Compound & Space group & Method & Average volume per atom [Å³/atom] \\
\hline
Co$_2$Ni$_2$Pt$_7$ & P$\bar{1}$, no. 2 & r2SCAN & 13.9 \\
MnInWO$_6$ & P4$_2$nm, no. 102 & r²SCAN+U & 11.6 \\
FePdAs$_6$ & C2/m, no. 12 & r2SCAN & 18.6 \\
RaTiO$_3$ & Pm$\bar{3}$m, no. 221 & r2SCAN & 13.3 \\